First-principles data

Formula & Space group & Case & Method & Remark & Result \\
\hline
Ga vacancy near the interface of SiO$_2$ on the polar faces of Al$_{0.25}$Ga$_{0.75}$N & - & site 5.8 Å inside Al$_{0.25}$Ga$_{0.75}$N from interface 1, where the metal face (0001) of Al$_{0.25}$Ga$_{0.75}$N meets SiO$_2$, with 4 N nearest neighbours & HSE & one site in one model; this method missed its lab check & a$_{iso}$ (14N, atom with the most spin, q = 0) 11.9 MHz \\
CH$_3$CHOH adsorbed on Ru(0001) precovered with p-cymene at 0.6 molecules per nm² & - & 1.59 nm² cell, cymene: p-cymene & optB88-vdW//rev-vdW-DF2 & the same calculation in rev-vdW-DF2 missed its lab check on clean surfaces; the clean surface's cell may differ in width & adsorption energy penalty vs. the clean surface (positive = weaker binding) 0.03 eV \\
Br-covered Cu(111) at a coverage of 18.2 Br atoms/nm², starting from the clean surface & - & simulation cell with a 0.66 nm² cross-section parallel to the surface & r²SCAN+rVV10 & a lower structure may exist; a rebuilt layer, which a real surface needn't reach & mean Bader charge of added Br bonded to 3 Cu -0.44 e; d(Br-Cu), mean for added Br bonded to 3 Cu 2.462 angstrom \\
NiPr$_2$⁻ + MoF$_5$ fragmentation channel in DEA to gaseous MoF$_5$(NiPr$_2$) & - & - & B2GP-PLYP-D3(BJ)//ωB97X-D3(BJ) & not checked against measurements & thermochemical onset at 0 K 1.66 eV \\
AlN(10-10), with one OH on each top Al and one H on each top N & - & intact adsorbed AlMe3, coverage 1.08 per nm² & r²SCAN on r²SCAN+rVV10 geometries & the surface is metastable, as it has a lower form & E$_{vac}$(with adsorbate) − E$_{vac}$(without adsorbate) 0.83 eV \\
ZrN & Fm$\bar{3}$m & Be diffusing by the vacancy mechanism, substitutional on the N site, paired with V_N & optB86b-vdW on r²SCAN geometries & the same calculation in r2SCAN missed its lab check & diffusion activation energy at constant vacancy concentration 3.05 eV \\
Ta(CH$_3$)$_3$Cl$_2$ + CH$_3$CH$_2$OH → Ta(CH$_3$CH$_2$O)(CH$_3$)$_3$Cl + HCl (gas-phase protonolysis) & - & - & PBE0-D3(BJ)//ωB97X-D3(BJ) & the same calculation in ωB97M-V missed its lab check on activation energies & singlet TS enthalpy relative to isolated reactants (T = 298 K) 11.5 kJ mol⁻¹ \\
gas-phase dissociation Cu(nacnac)(NCMe)⁺ (rearranged) → Cu(nacnac) + MeCN⁺ & - & NCMe: acetonitrile, nacnac: N,N'-dimethyl-2,4-pentanediiminato & ωB97M-V//ωB97X-D3(BJ) & not checked against measurements & 0 K dissociation energy 6.78 eV \\
L1₂ Al$_3$Sc Σ3 (112)[1$\bar{1}$0] symmetric tilt grain boundary with Ru replacing Al & - & number of solute atoms per unit GB area = 1.22 nm⁻² & r²SCAN & - & closest Ru-Al approach 2.56 angstrom; closest Ru-Sc approach 2.74 angstrom; QTAIM (Bader) atomic charge of the Ru solute -3.16 e; grain boundary expansion relative to the clean boundary, measured along the boundary normal 0.00 angstrom \\
bare Ta(110) surface & - & ordered monolayer of the phosphonic acid C12H11O3P (R-PO(OH)2 → RPO3H* + ½ H2, R = biphenyl-4-yl) & r²SCAN+rVV10 on rev-vdW-DF2 geometries & not checked against measurements; a small difference, which magnifies errors; at one density or more, a proton has passed between the heads, so the equation gives their average form & grafting energy per additional molecule between grafting densities of 4.35 and 5.21 nm⁻² (negative = favourable) -1.6 eV \\
transition state for the oxidative addition reaction Pt(CH$_2$CHCH$_2$)$_2$ + HCl → PtH(CH$_2$CHCH$_2$)$_2$Cl in the gas phase & - & singlet-state reaction & ωB97X-D3(BJ) & - & imag. freq. (abs. value) 675 1/cm; sum of Hirshfeld charges on the atoms of the first reactant 0.33 e \\
Ir & Fm$\bar{3}$m & substitutional-interstitial Mn-N pair (Mn on the Ir site), supercell with 108 lattice sites & r²SCAN & not checked against measurements; the functionals find different magnetic states & E$_{bind}$ for the most energetically favourable geometry found (positive if bound) 0.557 eV \\
amorphous InGaZnO_x (In/Ga/Zn molar ratio 2/1/2) & - & In atom (neighbours O at 2.04, 2.06, 2.18, 2.19 and 2.22 Å; nearest metal Zn at 3.12 Å; 2.68 Å from the defect) at interstitial H (charge +1; as a hydroxyl; nearest metals Zn at 2.5 Å, In at 2.7 Å, Zn at 2.7 Å, In at 2.8 Å and In at 3.5 Å) & HSE06 on r²SCAN geometries & such values missed their lab check, which had only other elements; a learned potential made the glass; includes a lasting rearrangement of the glass & ¹¹⁵In quadrupolar coupling constant C_Q -236 MHz; EFG asymmetry parameter η 0.28 \\
4H-SiC & P63mc & Ag on Si's site, 4H polytype, hexagonal (h) Si site, neutral, 3 unpaired electrons & HSE06 (partly with r²SCAN force constants) + T-matrix & not checked against measurements; leaves out scattering by the defect's spin or reorientation; from a small supercell, whose images affect the defect strongly & lowest resonant phonon-scattering frequency, sharp or broad, from the scattering phase shifts 3.8 THz \\
Ge-doped AlP (F-43m, 6.25% of P sites substituted, 1.5×10²¹ cm⁻³) & - & non-SOC calculation, ordered array of neutral impurities, host at its undoped r2SCAN lattice constants & LAK on r²SCAN geometries & not checked against measurements; its carriers are neither clearly free nor bound; the valence band edge is ill-defined & computed centroid of the Ge p-derived gap state above the VBM 0.12 eV; computed Ge-p impurity band bottom relative to E$_V$ -0.14 eV; computed top of the Ge p level in the gap, above the valence band edge 0.43 eV; occupied fraction of the Ge p-like level inside the energy gap 87 %; share on Ge of the Ge p level in the gap 34 % \\
amorphous InGaZnO_x (In/Ga/Zn molar ratio 2/3/1) & - & Ga atom (bonded to 4 O; 3.90 Å from the defect) at an O vacancy (charge 0; the missing O was bonded to 2 Ga and 1 Zn; nearest metals Ga at 0.9 Å, Ga at 2.0 Å, Zn at 2.2 Å, Zn at 2.9 Å and Ga at 3.2 Å) & HSE06 on r²SCAN geometries & such values missed their lab check; a learned potential made the glass; includes a lasting rearrangement of the glass & ⁷¹Ga C_Q -16.0 MHz \\
wurtzite GaN & P6$_3$mc & Sc at the Ga position next to Li at the Ga position (ScGa–LiGa), total spin moment of 1 μB in the -1 charge state and 0 μB in the -2 charge state & HISS + one-dimensional multiphonon theory with HSE06 coupling & from an extrapolated curve; other routes probably dominate; near or past the s-wave limit, so it only shows fast capture; such values missed their lab check badly, and real capture can be far faster & direct multiphonon hole capture cross-section at 300 K, charge state -2 1.6e-14 cm² \\
Ti$_3$SiC$_2$ & P6$_3$/mmc & V_Si–O complex, O coordinated by 3 Ti & r²SCAN & - & smallest ħω of the three localized O modes in a rigid host lattice 53 meV; second-lowest of the three local vibrational mode energies of O (host atoms fixed) 53 meV; highest O vibrational frequency ħω in the rigid-lattice approximation 56 meV \\
Si(110) surface with all other sites capped by H & - & band of the Si-Si stretch of SiH3 bonded to Si (mixed with the motion of the slab's own bonds; one mode per cell) at the reacting site after the step Si2H6(g) → SiH3* + SiH3* (at two bonded surface atoms (bare Si and bare Ge)), cell covering 1.3 square nanometres & rev-vdW-DF2 & the product may have lower forms; less sure, as it couples to atoms that were held & harmonic vibrational frequency 436 1/cm \\
α-Al$_2$O$_3$ & R$\bar{3}$c & Ge at the Al position next to Ga at the Al position (GeAl–GaAl), charge 0, spin 1/2, about C3 symmetry, nucleus: Ge with 6 O at 1.97 to 2.12 Å, part of the defect and with the most spin & PBEsol on HSE06 geometries & this charge is never the stable one & ⁷³Ge quadrupolar coupling constant -11.9 MHz; Voronoi spin population of the atom 0.363 electrons \\
CH$_3$CH$_2$OH* → CH$_2$CH$_2$OH* + H* on Mo(110) precovered with 10.7 O/nm² & - & 1.12 nm² of surface per periodic cell & harmonic transition-state theory on r²SCAN+rVV10//rev-vdW-DF2 & the same calculation in rev-vdW-DF2 missed its lab check on clean surfaces' barriers; the layer rearranges into a lower form than its reference; the layer has a lower arrangement that the search missed; the layer rearranges into a higher form than its reference, and a lower one may exist & common logarithm of the rate constant of the back reaction in s⁻¹ per site, at 300 °C and unit coverages 3.5 \\
MoP & P$\bar{6}$m2 & Pt dissolved, element-rich limits at μ$_i$ = μ$_i$(pure element) or where a vacancy formation energy reaches zero, other compounds neglected & r²SCAN & this method missed its lab check; this route is in doubt & activation energy for Mo-vacancy-mediated diffusion at equilibrium under Mo-rich conditions, referenced to the most stable site 6.18 eV; activation energy for Mo-vacancy-mediated diffusion at equilibrium under P-rich conditions, referenced to the most stable site 4.33 eV \\
α-cristobalite SiO2(101) with 4.9 single silanols per nm² & - & band of the antisymmetric N-C stretch of CH3 bonded to N (3 modes per cell) at the reacting site after the step Zn-O-H* + Hf(NMe2)4 → Zn-O-Hf(NMe2)3* + HNMe2 (earlier: ZnMe2 binds at O-H and loses Me as CH4, then H2O replaces the grafted group's Me with OH, releasing CH4), 1.6 nm² cell & r²SCAN+rVV10 & such values missed their lab check in r2SCAN+rVV10; the product may have lower forms & intensity-weighted harmonic frequency ΣI_iω_i/ΣI_i 1168 1/cm \\
amorphous In-Ga mixed oxide with a molar In-to-Ga ratio of 1:5 & - & 108 O atoms, quenched, defect-free, sample ID 8 & r²SCAN with semicore states & such values missed their lab check; a learned potential made the glass & average magnitude of the ¹⁷O quadrupole coupling constant C_Q over all O atoms 4.92 MHz; mean absolute value of C_Q (e²qQ/h) for ¹⁷O at the 94 sites bound to 3 metal centres 5.22 MHz; mean absolute value of C_Q (e²qQ/h) for ¹⁷O at the 12 sites bound to 4 metal centres 2.48 MHz \\